First-principles data

At the r2SCAN+U level, CrF3 [R-3c] shows a thermal-conductivity-weighted median phonon mean free path Λ50 at room temperature (Boltzmann transport, r2SCAN with Hubbard U) of 34.5 nm and a four-phonon scattering fraction for heat-carrying modes at room temperature from the Boltzmann transport equation with r2SCAN+U of 6.2 %.
According to r2SCAN+U, Ni1 O6 P2 [C2/c] has a thermal-conductivity-weighted median phonon mean free path Λ50 at room temperature (Boltzmann transport, r2SCAN with Hubbard U) of 19.4 nm and a four-phonon scattering fraction for heat-carrying modes at room temperature from the Boltzmann transport equation with r2SCAN+U of 23.9 %.
At the r2SCAN+U level, the copper nickel oxide Cu₂NiO₂ [C2/c] shows a thermal-conductivity-weighted median phonon mean free path Λ50 at room temperature (Boltzmann transport, r2SCAN with Hubbard U) of 15.1 nm and a four-phonon scattering fraction for heat-carrying modes at room temperature from the Boltzmann transport equation with r2SCAN+U of 16.5 %.
At the r2SCAN+U level, 3R-CuCrO₂ shows a thermal-conductivity-weighted median phonon mean free path Λ50 at room temperature (Boltzmann transport, r2SCAN with Hubbard U) of 117.9 nm and a four-phonon scattering fraction for heat-carrying modes at room temperature from the Boltzmann transport equation with r2SCAN+U of 16.6 %.
According to r2SCAN+U, Sr2CuTeO6 [I4/m] has a thermal-conductivity-weighted median phonon mean free path Λ50 at room temperature (Boltzmann transport, r2SCAN with Hubbard U) of 11.7 nm and a four-phonon scattering fraction for heat-carrying modes at room temperature from the Boltzmann transport equation with r2SCAN+U of 13.1 %.
At the r2SCAN+U level, CaNi(CO3)2 [R-3] shows a thermal-conductivity-weighted median phonon mean free path Λ50 at room temperature (Boltzmann transport, r2SCAN with Hubbard U) of 25.7 nm and a four-phonon scattering fraction for heat-carrying modes at room temperature from the Boltzmann transport equation with r2SCAN+U of 9.9 %.
At the r2SCAN+U level, the barium nickel fluoride BaNiF₄ [Cmc2₁] shows a thermal-conductivity-weighted median phonon mean free path Λ50 at room temperature (Boltzmann transport, r2SCAN with Hubbard U) of 21.6 nm and a four-phonon scattering fraction for heat-carrying modes at room temperature from the Boltzmann transport equation with r2SCAN+U of 17.7 %.
At the r2SCAN+U level, the cadmium nickel oxide CdNi₂O₄ [I4₁/amd] shows a thermal-conductivity-weighted median phonon mean free path Λ50 at room temperature (Boltzmann transport, r2SCAN with Hubbard U) of 36.7 nm and a four-phonon scattering fraction for heat-carrying modes at room temperature from the Boltzmann transport equation with r2SCAN+U of 3.5 %.